DFT results

Compound & Space group & Method & E$_f$ [eV per atom] \\
\hline
SrIn$_2$As$_2$ & P6$_3$/mmc & HSE06 & -0.73 \\
LaHg$_2$ & P6/mmm & rev-vdW-DF2 & -0.54 \\
Sr$_3$Pt$_3$Si & C2/m & r2SCAN & -0.93 \\
PtTe & R-3m & vdW-DF-cx & -0.31 \\